crystal, space group, theory, computed band gap [eV], experiment
ReSi18N30H11, P1, GW (G0W0 from r2SCAN), 4.87, -
Co3Zn3Ge4, "Im-3m, no. 229", DFT (r2SCAN), 0.00, -
high quartz (SiO2), -, hybrid DFT (HSE06), 7.49, "SiO2 (amorphous, fused silica): band gap 9.0 eV (298 K)"
Ba2Ca3O5, "P-3m1, no. 164", DFT (r2SCAN), 2.64, -